## amorphous Al₂O₃ with 7.2×10¹⁴ OH/cm², inhibitor layer of phenol (bound by phenol + OH* → C6H5O* + H2O), A = 1.11 nm² per cell
optB88-vdW//r2SCAN+rVV10 results
remark: r2SCAN+rVV10 missed its lab check on layers' densities and losses; one patch of a glass that a learned potential made; the slab has a lower form
differential adsorption reaction energy per molecule, 0 → 0.9 molecules/nm² (negative = exothermic): -0.63 eV
differential adsorption reaction energy per molecule, 0.9 → 1.8 molecules/nm² (negative = exothermic): -0.53 eV
differential adsorption reaction energy per molecule, 1.8 → 2.7 molecules/nm² (negative = exothermic): -0.41 eV
differential adsorption reaction energy per molecule, 2.7 → 3.6 molecules/nm² (negative = exothermic): -0.45 eV
differential adsorption reaction energy per molecule, 3.6 → 4.5 molecules/nm² (negative = exothermic): 0.24 eV

## amorphous SiO2 with 4.1 OH per nm², inhibitor layer of 1,3-dimethylimidazol-2-ylidene (bound by IMe + H* → C5H9N2*), 1.45 nm² cell
ωB97M-V//r2SCAN+rVV10 results
remark: r2SCAN+rVV10 missed its lab check on layers' densities and losses; one more molecule would fit; one patch of a glass that a learned potential made; the slab has a lower form
differential adsorption reaction energy per molecule, 0 → 0.7 molecules/nm² (negative = exothermic): -2.17 eV
differential adsorption reaction energy per molecule, 0.7 → 1.4 molecules/nm² (negative = exothermic): -1.46 eV

## bare W(110), ordered monolayer of the phosphonic acid C4H11O3P (R-PO(OH)2 → RPO3H* + ½ H2, R = butyl)
optB88-vdW on rev-vdW-DF2 geometries results
remark: not checked against measurements; a small difference, which magnifies errors
reaction energy ΔEr per molecule inserted into the monolayer (from 3.54 to 4.04 molecules/nm², negative if downhill): -3.3 eV
reaction energy ΔEr per molecule inserted into the monolayer (from 4.04 to 4.72 molecules/nm², negative if downhill): -4.1 eV

## clean TiN (100) facet, inhibitor layer of hexamethyldisilazane (bound by SiMe3(NHSiMe3) → Si2C6H18N* + ½ H2), A = 1.78 nm² per cell
RPBE//r2SCAN+rVV10 results
remark: r2SCAN+rVV10 missed its lab check on layers' densities and losses; its electronic state is in doubt
differential adsorption reaction energy per molecule, 0 → 0.6 molecules/nm² (negative = exothermic): 1.32 eV
differential adsorption reaction energy per molecule, 0.6 → 1.1 molecules/nm² (negative = exothermic): 1.63 eV
differential adsorption reaction energy per molecule, 1.1 → 1.7 molecules/nm² (negative = exothermic): 1.59 eV
differential adsorption reaction energy per molecule, 1.7 → 2.2 molecules/nm² (negative = exothermic): 5.09 eV

## bare Cu(100) substrate, ordered monolayer of the phosphonic acid C18H39O3P (R-PO(OH)2 → RPO3H* + ½ H2, R = octadecyl)
optB88-vdW on rev-vdW-DF2 geometries results
remark: not checked against measurements; a small difference, which magnifies errors; at one density or more, a proton has passed between the heads, so the equation gives their average form
reaction energy ΔEr per molecule inserted into the monolayer (from 4.51 to 5.26 molecules/nm², negative if downhill): -3.8 eV

## adsorbate-free monoclinic HfO₂(001) surface, ordered monolayer of the carboxylic acid C13H26O2 (R-COOH → RCOO* + H*, R = dodecyl, H* on a surface anion)
r2SCAN+rVV10 on rev-vdW-DF2 geometries results
remark: not checked against measurements; a small difference, which magnifies errors; at one density or more, includes a rearrangement of the surface
reaction energy ΔEr per molecule inserted into the monolayer (from 2.53 to 3.79 molecules/nm², negative if downhill): -3.4 eV

## amorphous TiO2 with 4.1 OH per nm², inhibitor layer of aniline (bound by aniline + OH* → C6H6N* + H2O), 1.46 nm² cell
optB88-vdW//r2SCAN+rVV10 results
remark: r2SCAN+rVV10 missed its lab check on layers' densities and losses; one patch of a glass that a learned potential made; the full layer is unfavourable at 200 °C and 100 Pa
differential adsorption reaction energy per molecule, 2 → 2.7 molecules/nm² (negative = exothermic): 0.41 eV
differential adsorption reaction energy per molecule, 2.7 → 3.4 molecules/nm² (negative = exothermic): 0.43 eV

## clean ruthenium (0001) surface, inhibitor layer of pyridine (bound by pyridine → pyridine*), A = 1.57 nm² per cell
optB88-vdW//r2SCAN+rVV10 results
remark: r2SCAN+rVV10 missed its lab check on layers' densities and losses
differential adsorption reaction energy per molecule, 0 → 0.6 molecules/nm² (negative = exothermic): -2.21 eV
differential adsorption reaction energy per molecule, 0.6 → 1.3 molecules/nm² (negative = exothermic): -2.08 eV
differential adsorption reaction energy per molecule, 1.3 → 1.9 molecules/nm² (negative = exothermic): -1.83 eV
differential adsorption reaction energy per molecule, 1.9 → 2.5 molecules/nm² (negative = exothermic): -1.74 eV
differential adsorption reaction energy per molecule, 2.5 → 3.2 molecules/nm² (negative = exothermic): 0.00 eV